{"compound": "trigonal Bi₂SrO₆", "space_group": "P3̄1m", "method": "r2SCAN, without spin-orbit coupling, over all directions", "electron band mass [m₀]": 0.44}
{"compound": "trigonal InPt₂Te₃", "space_group": "P3̄m1", "method": "r2SCAN meta-GGA", "density ρ [g cm⁻³]": 9.59, "E_hull (compound itself excluded from the hull) [meV/atom]": -9, "cohesive energy [eV/atom]": 3.92, "N(E_F) [per eV per atom]": 0.24}
{"compound": "trigonal CuErSe₂", "space_group": "P3m1", "experiment": "CuErSe2 (trigonal, P-3): density = 7.06 g/cm³ (X-ray)", "method": "r2SCANh", "density ρ [g cm⁻³]": 7.12, "E_hull (compound itself excluded from the hull) [meV/atom]": 0}
{"compound": "orthorhombic GaMnYO₅", "space_group": "Pbam", "method": "HSE06 hybrid DFT", "calculated lowest direct bandgap [eV]": 3.88}
{"compound": "rhombohedral IrLa₄Se₃", "space_group": "R3̄m", "method": "r2SCAN+rVV10", "magnetization M [μB per atom]": 0.00}
{"compound": "orthorhombic Bi₃PbNa₄", "space_group": "Pmma", "method": "r2SCAN+rVV10", "shear modulus G [GPa]": 15, "E-modulus [GPa]": 39}
{"compound": "tetragonal ordered Mg₀.₅Cd₀.₅SnAs₂", "space_group": "I4̄", "method": "r2SCAN+rVV10", "formation energy per atom [eV/atom]": -0.29}
{"compound": "monoclinic BaTe₃O₈", "space_group": "C2/c", "method": "HSE06 hybrid DFT", "cell volume per atom [Å^3/atom]": 16.1}
{"compound": "β-SnLi₂O₃", "method": "Boltzmann equation in r2SCAN", "⟨Γ/ω⟩ (phonon BTE, r2SCAN, 300 K) [%]": 13.27}
{"compound": "Mn3Co4Si", "space_group": "R-3m", "system": "(01-15) surface", "method": "r2SCAN meta-GGA", "specific surface energy [J m⁻²]": 2.58}
{"compound": "tetragonal HfSi₂O₆", "space_group": "P4₂/mnm", "system": "temperature: 300, grain: 20, mass of: Hf, mass: 28.0", "method": "Boltzmann equation in r2SCAN, with Hf's mass set to 28", "mean LTC at 300 K and 20 nm grain size from BTE calculations with the r2SCAN meta-GGA after changing one element's atomic mass [W/(m·K)]": 6.96}
{"compound": "orthorhombic TaCu₂KSe₄", "space_group": "Ama2", "method": "r2SCAN+rVV10", "magnetization M [μB per atom]": 0.00}
{"compound": "hexagonal SrSb₄O₁₁", "space_group": "P6₃22", "system": "temperature: 300", "method": "Boltzmann equation in r2SCAN", "r2SCAN direction-averaged lattice thermal conductivity κ_L at 300 K [W/(m·K)]": 8.23, "lattice thermal conductivity along the least conductive direction at 300 K (BTE, r2SCAN) [W/(m·K)]": 6.82, "max/min LTC anisotropy at 300 K (DFT-r2SCAN + BTE)": 1.62, "⟨Γ/ω⟩ (phonon BTE, r2SCAN, 300 K) [%]": 1.46, "coherence fraction κ_C/(κ_P + κ_C) at 300 K from r2SCAN BTE calculations [%]": 5.69}
{"compound": "orthorhombic In₉Cu₄Ca₁₁", "space_group": "Cmmm", "method": "r2SCAN meta-GGA", "formation energy per atom [eV/atom]": -0.43}
{"compound": "monoclinic AlCs₃O₃", "space_group": "P2₁/c", "method": "Boltzmann equation in r2SCAN+rVV10", "coherence fraction κ_C/(κ_P + κ_C) at 300 K from r2SCAN BTE calculations [%]": 35.46, "max/min LTC anisotropy at 300 K (DFT-r2SCAN + BTE)": 1.37, "lattice thermal conductivity along the least conductive direction at 300 K (BTE, r2SCAN) [W/(m·K)]": 0.51, "⟨Γ/ω⟩ (phonon BTE, r2SCAN, 300 K) [%]": 4.88, "average lattice thermal conductivity at 300 K (r2SCAN+rVV10) [W/(m·K)]": 0.60}
{"compound": "wurtzite CdSe", "method": "phonons at Γ and the response to a field (r2SCAN)", "static dielectric constant used in AMSET": 9.8, "effective polar phonon energy [meV]": 25}